DFT results

Compound & Functional & Remark & Migration barrier of the Si_Rh–V_Rh complex in the [1$\bar{1}$0] direction [eV] & Migration barrier of the Si_Rh–V_Rh complex in the [11$\bar{4}$] direction [eV] & Silicon interstitial or interstitialcy migration barrier in the [1$\bar{1}$0] direction [eV] & Silicon interstitial or interstitialcy migration barrier in the [11$\bar{4}$] direction [eV] \\
\hline
Si transport along the Σ9 (221) symmetric [1$\bar{1}$0]-tilt grain boundary in face-centered cubic Rh & RPBE & the same calculation in r2SCAN missed its lab check & 0.62 & 1.30 & 0.75 & 2.53 \\